r2SCAN+rVV10 on r2SCAN geometries gives one extra Zn atom in 7% F fluorosilicate glass (SiOF) (EF = (E_VBM + E_CBM)/2) (remark: not checked against measurements; the glass is a bond-switching model; no lower charge was tried) a minimum-energy charge state q of 0.00 e. LAK + defect scattering theory predicts that off-center O on Os's site in OsSi [Pm-3m] (remark: not checked against measurements; may not be converged with the cell's size; spin-orbit coupling would change it) has a residual resistivity per atomic percent in the dilute limit of 12.1 μΩ cm per at.%. PBEsol on rescaled r2SCAN geometries predicts that an unsupported 1.14-nm-thick nanosheet with (100) faces, made of metallic rhodium [Fm-3m] (d = 6 ML, current parallel to [011], T = 300 K) (remark: not checked against measurements) has a Sharvin conductance per unit width with EF shifted by -0.2 eV of 27.8 G₀/nm, a Sharvin conductance per unit width with EF shifted by -0.1 eV of 27.9 G₀/nm, a Sharvin conductance per unit width with EF shifted by +0.1 eV of 26.5 G₀/nm and a Sharvin conductance per unit width with EF shifted by +0.2 eV of 27.6 G₀/nm. r2SCAN with HSE06 band edges + a polaron self-interaction correction gives Ca on Y's site in cubic Y2O3 [Ia-3] (on the 8a site with 6 O neighbours at a mean 2.28 Å) (remark: such peaks were too low in GaN; this method missed its lab check on levels) a PL peak position for radiative electron capture by the 0 charge state of 3.60 eV. ωB97M-V//ωB97X-D3(BJ) gives the formation of CoCl2⁺ by gas-phase elimination of atomic Br from the rearranged molecular ion CoCl2Br⁺ (remark: not checked against measurements) an energy change on dissociation at 0 K of 1.74 eV. LAK with a full core hole on r2SCAN geometries predicts that an O atom (neighbours In at 2.11 Å (which has 6 O), In at 2.16 Å (6 O), In at 2.27 Å (6 O), In at 2.39 Å (6 O)) in amorphous In-Ga-Zn-O (In:Ga:Zn = 2:2:1) (undefected host, quenched structure no. 3, broadening width 1 eV, energies corrected to reproduce the experimental peak in ZnO) (remark: such values missed their lab check; a learned potential made the glass) has an oxygen K-edge photoabsorption onset (defined by σ reaching 0.25 Mb) of 531.32 eV, an O K-edge XAS centroid (528–548 eV) of 538.32 eV, an energy of the 1st of 3 peaks in the oxygen K-edge X-ray absorption spectrum of 532.7 eV, an O K-edge photoabsorption peak location (no. 2 of 3) of 538.3 eV and an energy of the 3rd of 3 absorption maxima at the oxygen K edge of 543.9 eV. LAK on r2SCAN geometries gives an O atom (bonded to 2 In and 1 Ga; to 1 In, 1 Ga and 1 Zn without the defect; 3.19 Å from the defect) at an O vacancy (charge +2; the missing O was bonded to 2 In and 2 Zn; nearest metals In at 2.0 Å, Zn at 2.2 Å, Zn at 2.3 Å, Ga at 3.4 Å and Ga at 3.8 Å) in InGaZnO4 in a low-density amorphous state at 5.24 g/cm³ (remark: such values missed their lab check; a learned potential made the glass; includes a lasting rearrangement of the glass) a ¹⁷O NMR quadrupolar coupling parameter C_Q of 4.00 MHz. LAK on r2SCAN geometries gives a Zn atom (neighbours O at 2.02, 2.03, 2.10, 2.16 and 2.42 Å; H at 1.74 Å; nearest metal Zn at 2.98 Å; 1.74 Å from the defect) at interstitial H (charge 0; as H on metal; nearest metals Zn at 1.7 Å, In at 2.7 Å, In at 2.9 Å, Zn at 2.9 Å and In at 3.5 Å) in amorphous In-Ga-Zn-O (In:Ga:Zn = 5:1:3) (remark: a learned potential made the glass; the structure isn't a minimum in HSE06; the isotropic part lacks core polarization; this form is never the stable one in HSE06) a zinc-67 isotropic hyperfine constant of -13.2 MHz, a smallest-magnitude principal value of the ⁶⁷Zn hyperfine tensor of 7.0 MHz, a ⁶⁷Zn HFC tensor principal value of intermediate magnitude of -16.0 MHz and a principal ⁶⁷Zn HFCC (largest in magnitude) of -30.8 MHz. ωB97M-V/C-PCM//B3LYP-D4 with no outer waters gives the reaction of [MoO2F(OH)(H2O)2] with HF in water to give [MoO2F2(H2O)2] and H2O (remark: not checked against measurements, and ωB97M-V/SMD's mean absolute error on binding constants is 8.1 log units) a log K at 25 °C of 5.1. PBE0-D3(BJ)//ωB97X-D3(BJ) gives the reactant complex of the gas-phase insertion Co(tmeda)Cl2 + SiCl2 → Co(SiCl3)(tmeda)Cl (quartet; tmeda: tetramethylethylenediamine) (remark: not checked against measurements) a H − H(separated reactants) at 298 K of -79.9 kJ mol⁻¹. ωB97M-V//ωB97X-D3(BJ) predicts that gaseous CoF(NH2) (name: amidofluorocobalt) (remark: a ground state's spin is unsure) has an energy of the optimised cation relative to the vertically ionised molecule of -0.14 eV. RPBE ΔSCF on r2SCAN+rVV10 geometries predicts that a C atom (bonded to 3 C and Sc; one of 3 alike) of gaseous tris(methylcyclopentadienyl)scandium (Sc(MeCp)3) (isolated molecule) (remark: its lab check passed, but lacked some of these elements) has a C 1s ionization potential (IP, relative to vacuum, aligned to one experimental line) of 289.58 eV and a XPS chemical shift of C 1s vs. C bonded to 4 H in CH4(g) of -1.26 eV.